Computed values

When BaFe2C2 (I4/mmm, #139) (+1.5% biaxial strain in the (001) plane) is calculated with SOGGA (remark: without LO-TO splitting), the ω_max(Γ) is 628 cm^-1.

When Rb2Li2ThO4 (C2/m, #12) (+1.5% biaxial strain in the (010) plane) is calculated with HSE06, the calculated bandgap energy is 4.91 eV.

When SrBaNBr (R-3m, #166) is calculated with PBEsol, the average volume per atom is 25.9 A^3/atom.

We ran MACE-MPA-0 (machine-learned potential) on Ag2CuAsS4 (I-4, #82) and found that its frequency of the lowest Γ-point optical mode (negative values denote imaginary frequencies) is 31.87 cm^-1.

We ran GW (G0W0@r²SCAN) on Na4Au2PBi (Amm2, #38) and found that its calculated direct band gap is 0.742 eV.

We ran HSE06 on ZrVW4 (F-43m) and found that its density of states within about 0.2 eV of the Fermi energy is 0.429 states/eV per atom.

When HfV3P2 (I4mm, #107) (-0.75% biaxial strain in the (110) plane) is calculated with PET-OMAD-S (machine-learned potential), the elastic strain energy is 2.148 meV per atom and the mean biaxial stress (tension positive) is -3.389 GPa.

We ran r²SCAN+D3(BJ) on Ag2ZrCl6 (R-3, #148) (+2% biaxial strain in the (0001) plane, other dimensions held) and found that its elastic strain energy is 2.784 meV per atom and its mean biaxial stress (tension positive) is 0.842 GPa.